Computed values

Task: estimate the transition-state theory on HSE06-D3(BJ)//r2SCAN+rVV10 with a ωB97M-V cluster correction result for the reaction O-InMe2* + H2Se → O-InMe(SeH)* + CH4 (co-reactant's ligand exchange; following O-H* + InMe3 → O-InMe2* + CH4; the grafted In is bonded to one O and one OH of the surface) on hydroxylated α-cristobalite SiO₂(101) (single silanols, 4.9 OH/nm²) (1.63 nm² cell) (remark: r2SCAN+rVV10 missed its lab check on barriers).
Answer: log10(r/s⁻¹) per free site from the gas at 1 Torr and 100 °C -4.0, log10(r/s⁻¹) per free site from the gas at 1 Torr and 200 °C -2.8, log10(r/s⁻¹) per free site from the gas at 1 Torr and 300 °C -1.9, log10(r/s⁻¹) per free site from the gas at 1 Torr and 400 °C -1.3, log10(k_f/s⁻¹) at 100 °C starting from the adsorbed pre-reaction complex 0.2 and log10(k_f/s⁻¹) at 200 °C starting from the adsorbed pre-reaction complex 2.5

Task: estimate the transition-state theory on RPBE//r2SCAN+rVV10 result for the etch step (*Ge)2(*GeH)Ge(SH) + HCl(g) → (*Ge)(*GeH)GeCl(SH) + *GeH (HCl breaking the Ge-Ge back bond) on Ge(100)-(2×1) with one SH and one H on each dimer, all SH on the same side of the dimer row (at a site where one Ge atom starts bonded to S at 2.26, Ge at 2.45, Ge at 2.46, Ge at 2.50 Å, 1.28 nm² cell) (remark: r2SCAN+rVV10 missed its lab check on barriers; a lower path may exist).
Answer: log10(rate/s⁻¹) per free site, from the gas at 1 Torr and 25 °C -25.0, log10(rate/s⁻¹) per free site, from the gas at 1 Torr and 250 °C -13.1 and log10(rate/s⁻¹) per free site, from the gas at 1 Torr and 600 °C -6.6